First-principles data

parallel bilayer of Bi2Se3 on InSe midway between AbbA BcAbC and AbbA CaBcA stacking, bottom-up stacking notation, uppercase anions, strained into a commensurate 1×1 cell by optB86b-vdW (remark: not checked against measurements; sensitive to the choice of valence shells) → energy relative to AbbA BcAbC stacking 20.88 meV per unit cell, vertical separation between the closest atomic planes of neighboring layers 3.037 angstrom